DFT results

Within HSE, trigonal Co$_2$Mo$_3$Nb$_4$ [P-3m1] is found to have a net moment of 0.42 μB/atom.
Within HSE06+BSE, YAgMo2O8 [P-3m1] is found to have a binding energy of the lowest direct exciton of 1.854 eV, an energy of the lowest bright exciton of 3.817 eV and a refractive index at 589 nm with excitons of 1.973.
orthorhombic CeFeGa$_2$ [Cmcm] was studied in HSE12s (remark: doubtful: it relaxed to a cell whose proportions differ from the given one's by over 8%), where its volume equals 17.8 Å³/atom.
MnRu2PtNi4 [P4/mmm] was studied in LDA, where its volume equals 11.6 Å³/atom.
hexagonal AgLiP$_2$Sr$_2$ [P-6m2] (on the lattice of LiBa2AgP2) was studied in GGA-PBEsol, where its elastic constant C33 equals 56.40 GPa, its elastic constant C44 equals 21.55 GPa, its Poisson's ratio (Hill average) equals 0.177, its longitudinal speed of sound in a polycrystal equals 4.200 km/s, its transverse speed of sound in a polycrystal equals 2.632 km/s and its elastic Debye temperature equals 294.9 K.
trigonal Co$_4$CuNi [P3m1] was studied in PET-OMat-S (machine-learned potential), where its lowest optical phonon at the zone centre (negative if imaginary) equals 67.95 cm⁻¹.
Within GW (G0W0@r2SCAN), monoclinic Ba$_4$Ge$_4$MgSr$_3$ [Pm] (on the lattice of Ba4Sr3MgSi4) is found to have a calculated smallest direct gap of 0.453 eV.
Within HSE12, Al2Ga3N3As2 [C2] (+3% biaxial strain in the (001) plane, other dimensions held) is found to have a calculated band gap of 1.99 eV.
tetragonal ReTi$_8$ [I4/mmm] was studied in HSE, where its volume equals 16.8 Å³/atom.
Within HSEsol, Bi4STe5 [Cm] (+1.5% shear strain between [010] and [001]) is found to have a calculated smallest direct gap of 0.809 eV.
Within r²SCAN, tetragonal InMgPSn [P4mm] is found to have an energy of formation of -0.13 eV/atom.
Within AM05, hexagonal AgCuK$_2$Te$_2$ [P-6m2] is found to have an elastic Debye temperature of 212.7 K.